Calculated properties

Ga₂SeS (space group P6̄m2), -1% uniaxial strain along [1-100]; GLLB-SC; hole effective mass mh* harmonically averaged over directions: 0.373 m₀
Sr₃VMnO₈ (space group R3m), +2% biaxial strain in the (0001) plane; LDA+U; hole effective mass mh* harmonically averaged over directions: 3.415 m₀; maximum spin magnetic moment on a single atom: 1.894 μB